DFT results

crystal & space group & system & lab value & functional & ionization potential (IP) [eV] \\
\hline
ordered Sr$_{0.5}$Ca$_{0.5}$H$_2$ & - & (010)-cut slab, thickness t ≈ 14 Å (ordered-cell indices), Br substitution at the outermost H sites & - & LDA & 5.96 \\
SnO2 & P3221 & (0001) surface, 6.3 Å film & SnO2 (P42/mnm): ionisation energy = 7.9 eV (valence band maximum relative to vacuum) & PBEsol & 7.77 \\
ordered Sn$_{0.5}$Ge$_{0.5}$Te (110) & #123 & 12.2 Å thick layer & - & HSE06 & 4.33 \\
SnGe4C & P3m1 & (11-20) surface, 3.9 Å film & - & optB88-vdW & 4.67 \\